At the r2SCAN+rVV10 level, C₁₄H₁₂BrNO₂ (Pc) shows a nearest neighbours (H–O) of 1.01 Å, a nearest neighbours (C–H) of 1.08 Å, a nearest neighbours (C–N) of 1.30 Å, a nearest neighbours (C–O) of 1.34 Å, a nearest neighbours (C–C) of 1.38 Å and a nearest neighbours (C–Br) of 1.91 Å. According to r2SCAN, Sr₅Rh₂Bi (I4/mcm) has a states at Fermi level with spin-orbit coupling of 0.49 per eV per atom.